Si in #227, in shear on (110) along [001], other stresses relaxed / r2SCAN / true stress in shear at 21% strain: 16.2 GPa / true stress in shear at 24.5% strain: 18.2 GPa / true stress in shear at 28% strain: 19.1 GPa / true stress in shear at 31.5% strain: 19.2 GPa / true stress in shear at 33.2% strain: 19.0 GPa / true stress in shear at 35% strain: 5.25 GPa
AlN in #186, ordered alloy formed by replacing 1 out of every 4 Al atoms with Ga, wurtzite structure, neutral Al3GaN4 cell of symmetry P3m1, Ga fills whole (0001) planes, in shear on (10-10) along [-12-10], other stresses relaxed / r2SCAN / true stress in shear at 1.4% strain: 1.83 GPa / true stress in shear at 3.5% strain: 4.52 GPa / true stress in shear at 7% strain: 8.78 GPa / true stress in shear at 10.5% strain: 12.6 GPa / true stress in shear at 14% strain: 15.8 GPa / true stress in shear at 17.5% strain: 18.2 GPa